Computed values

We ran r²SCAN+rVV10//rev-vdW-DF2 on HCOOH* dissociation to CHOH* and O* on the Ru(101̄5) surface with 1.8 preadsorbed EtCp ligands per nm² (in-plane cell area 1.69 nm²) (remark: the same calculation in rev-vdW-DF2 missed its lab check on clean surfaces' barriers) and found that its reverse reaction barrier with respect to separately adsorbed products is 1.78 eV.